Calculated properties

Within PBEsol, a (11-20)-oriented trigonal LiNbO<sub>3</sub> surface (film thickness 10.3 Å) is found to have a mean distance to the nearest neighbour of 1.877 Å, a distance between the film's outermost nuclei of 9.615 Å and a shortest distance between two atoms of 1.766 Å.
Within PBEsol, a (010)-oriented monoclinic Li<sub>2</sub>ZnGeO<sub>4</sub> surface [C2/m, No. 12] (film thickness 4.4 Å) is found to have a mean distance to the nearest neighbour of 1.860 Å, a distance between the film's outermost nuclei of 3.352 Å and a shortest distance between two atoms of 1.708 Å.
Within r2SCAN, a (11-20)-oriented surface of breithauptite (NiSb) [P6<sub>3</sub>/mmc, No. 194] (film thickness 5.9 Å) is found to have a mean distance to the nearest neighbour of 2.514 Å, a distance between the film's outermost nuclei of 3.988 Å and a shortest distance between two atoms of 2.475 Å.
a (001)-oriented rocksalt HfN surface (film thickness 11.3 Å) was studied in PBE, where its mean distance to the nearest neighbour equals 2.237 Å, its distance between the film's outermost nuclei equals 9.287 Å and its shortest distance between two atoms equals 2.180 Å.
Within PBEsol, the (11-20) surface of MnCo [P-6m2] (6.1 Å film) (remark: doubtful) is found to have a mean distance to the nearest neighbour of 2.323 Å, a distance between the film's outermost nuclei of 4.664 Å and a shortest distance between two atoms of 2.294 Å.
The (100) surface of In2AlP2Sb [I4mm] (3.7 Å film) was studied in PBE, where its mean distance to the nearest neighbour equals 2.457 Å, its distance between the film's outermost nuclei equals 3.664 Å and its shortest distance between two atoms equals 2.301 Å.
a (100)-oriented tetragonal TiAl surface [P4/nmm, No. 129] (film thickness 5.6 Å) was studied in r2SCAN, where its mean distance to the nearest neighbour equals 2.697 Å, its distance between the film's outermost nuclei equals 4.391 Å and its shortest distance between two atoms equals 2.652 Å.
Within PBE, a (100)-oriented tetragonal WSi<sub>2</sub> surface [I4/mmm, No. 139] (film thickness 8.1 Å) is found to have a mean distance to the nearest neighbour of 2.563 Å, a distance between the film's outermost nuclei of 6.397 Å and a shortest distance between two atoms of 2.525 Å.
a (111)-oriented L12 HfRh<sub>3</sub> surface (film thickness 9.0 Å) was studied in r2SCAN, where its mean distance to the nearest neighbour equals 2.683 Å, its distance between the film's outermost nuclei equals 6.676 Å and its shortest distance between two atoms equals 2.678 Å.
a (100)-oriented orthorhombic FeNbO<sub>4</sub> surface [Cmmm, No. 65] (film thickness 13.0 Å) was studied in PBEsol (remark: not the ground state), where its mean distance to the nearest neighbour equals 1.905 Å, its distance between the film's outermost nuclei equals 12.37 Å and its shortest distance between two atoms equals 1.795 Å.
A film with its surfaces parallel to the (11-20) planes of Y<sub>2</sub>ScAlO<sub>6</sub> (ca. 8 Å thick, outermost oxygen exchanged for sulfur) was studied in PBEsol, where its mean distance to the nearest neighbour equals 2.026 Å, its height between the outermost atoms equals 8.483 Å and its distance from a replaced site to the nearest atom of the rest of the film equals 2.272 Å.
a (101)-oriented tetragonal SrNi<sub>2</sub>As<sub>2</sub> surface [I4/mmm, No. 139] (film thickness 7.7 Å) was studied in PBE, where its mean distance to the nearest neighbour equals 2.472 Å, its distance between the film's outermost nuclei equals 6.799 Å and its shortest distance between two atoms equals 2.302 Å.
a (100)-oriented tetragonal Mg<sub>2</sub>SnSiN<sub>4</sub> surface [I-4, No. 82] (film thickness 7.1 Å) was studied in PBEsol, where its mean distance to the nearest neighbour equals 1.855 Å, its distance between the film's outermost nuclei equals 6.341 Å and its shortest distance between two atoms equals 1.708 Å.
a (010)-oriented orthorhombic ordered TaAs<sub>0.5</sub>P<sub>0.5</sub> surface [Imm2, No. 44] (film thickness 3.4 Å) was studied in PBE, where its mean distance to the nearest neighbour equals 2.462 Å, its distance between the film's outermost nuclei equals 4.805 Å and its shortest distance between two atoms equals 2.423 Å.
Within PBEsol, a 2D sheet of CdGeBr<sub>4</sub>Cl<sub>2</sub> is found to have a mean distance to the nearest neighbour of 2.448 Å, a height between the outermost atoms of 3.008 Å, a lattice constant a of 6.475 Å, a lattice constant b of 11.48 Å, a mean distance from Br to its 2 nearest neighbours of 2.609 Å and a mean distance from Cl to its 2 nearest neighbours of 2.487 Å.
a (100)-oriented monoclinic ZrTiGe<sub>2</sub>Si<sub>2</sub> surface [C2, No. 5] (film thickness 8.7 Å) was studied in PBEsol, where its mean distance to the nearest neighbour equals 2.558 Å, its distance between the film's outermost nuclei equals 6.749 Å and its shortest distance between two atoms equals 2.404 Å.
Within PBE, a (11-20)-oriented trigonal PbSiC<sub>2</sub> surface [P3m1, No. 156] (film thickness 6.8 Å) is found to have a mean distance to the nearest neighbour of 1.933 Å, a distance between the film's outermost nuclei of 5.422 Å and a shortest distance between two atoms of 1.793 Å.
Within PBEsol, a (11-20)-oriented hexagonal HfNbCN surface [P-6m2, No. 187] (film thickness 3.7 Å) is found to have a mean distance to the nearest neighbour of 2.043 Å, a distance between the film's outermost nuclei of 2.508 Å and a shortest distance between two atoms of 2.002 Å.
Within PBE, a 2D sheet of Hf<sub>2</sub>Pt<sub>2</sub>SeS<sub>3</sub>Te<sub>4</sub> is found to have a mean distance to the nearest neighbour of 2.556 Å, a height between the outermost atoms of 3.463 Å, a lattice constant a of 7.592 Å, a lattice constant b of 12.69 Å, a mean distance from S to its 3 nearest neighbours of 2.515 Å and a mean distance from Se to its 3 nearest neighbours of 2.633 Å.
Within PBEsol, a (100)-oriented orthorhombic perovskite CaTiO<sub>3</sub> surface (film thickness 5.4 Å) is found to have a mean distance to the nearest neighbour of 1.927 Å, a distance between the film's outermost nuclei of 4.554 Å and a shortest distance between two atoms of 1.771 Å.
Within PBEsol, a (010)-oriented FeB-type YPt surface (film thickness 4.5 Å) is found to have a mean distance to the nearest neighbour of 2.746 Å, a distance between the film's outermost nuclei of 2.096 Å and a shortest distance between two atoms of 2.746 Å.
Within PBEsol, a (0001)-oriented hcp Ti surface (film thickness 9.2 Å) is found to have a mean distance to the nearest neighbour of 2.706 Å, a distance between the film's outermost nuclei of 6.663 Å and a shortest distance between two atoms of 2.706 Å.
a (11-20)-oriented trigonal AgCuAl surface [P3m1, No. 156] (film thickness 4.2 Å) was studied in PBEsol, where its mean distance to the nearest neighbour equals 2.531 Å, its distance between the film's outermost nuclei equals 2.888 Å and its shortest distance between two atoms equals 2.388 Å.
a (100)-oriented monoclinic RuIr surface [C2/m, No. 12] (film thickness 8.8 Å) was studied in PBEsol, where its mean distance to the nearest neighbour equals 2.629 Å, its distance between the film's outermost nuclei equals 6.465 Å and its shortest distance between two atoms equals 2.625 Å.
Within r2SCAN, a (10-11)-oriented CaAl2Si2-type BaCd<sub>2</sub>As<sub>2</sub> surface (film thickness 6.9 Å) is found to have a mean distance to the nearest neighbour of 2.744 Å, a distance between the film's outermost nuclei of 6.466 Å and a shortest distance between two atoms of 2.588 Å.
A film with its surfaces parallel to the (10-11) planes of ordered Mg<sub>0.75</sub>Cd<sub>0.25</sub> (ca. 7 Å thick, outermost cadmium exchanged for silver) was studied in PBEsol, where its mean distance to the nearest neighbour equals 2.856 Å, its height between the outermost atoms equals 6.717 Å and its distance from a replaced site to the nearest atom of the rest of the film equals 2.765 Å.
Within PBEsol, a (110)-oriented orthorhombic GaVS<sub>4</sub> surface [Cmcm, No. 63] (film thickness 5.6 Å) is found to have a mean distance to the nearest neighbour of 2.139 Å, a distance between the film's outermost nuclei of 4.369 Å and a shortest distance between two atoms of 2.050 Å.
Within PBE, a (110)-oriented tetragonal BeZnSe<sub>2</sub> surface [I-42d, No. 122] (film thickness 5.8 Å) is found to have a mean distance to the nearest neighbour of 2.245 Å, a distance between the film's outermost nuclei of 4.370 Å and a shortest distance between two atoms of 2.159 Å.
Within PBEsol, a (110)-oriented W surface (film thickness 9.0 Å) is found to have a mean distance to the nearest neighbour of 2.672 Å, a distance between the film's outermost nuclei of 6.559 Å and a shortest distance between two atoms of 2.672 Å.
Within PBE, the (10-10) surface of MgPb [R-3m] (9.3 Å film) is found to have a mean distance to the nearest neighbour of 3.047 Å, a distance between the film's outermost nuclei of 8.212 Å and a shortest distance between two atoms of 2.946 Å.
a (110)-oriented B2 ScAg surface (film thickness 7.2 Å) was studied in PBEsol, where its mean distance to the nearest neighbour equals 2.855 Å, its distance between the film's outermost nuclei equals 4.759 Å and its shortest distance between two atoms equals 2.791 Å.
Within PBE, a (110)-oriented monoclinic NbW<sub>2</sub>Si<sub>6</sub> surface [C2/m, No. 12] (film thickness 8.6 Å) is found to have a mean distance to the nearest neighbour of 2.526 Å, a distance between the film's outermost nuclei of 8.127 Å and a shortest distance between two atoms of 2.426 Å.